Crystal & Symmetry & Functional & Remark & Result \\
\hline
monoclinic SrPrTc$_{2}$O$_{5}$N & C2 & r2SCAN & 4f moments left out & magnetic moment 0.00 μ_B/atom \\
In3NbS6 & P3m1 & r2SCAN+rVV10 & - & atomic volume 22.3 Å^3/atom \\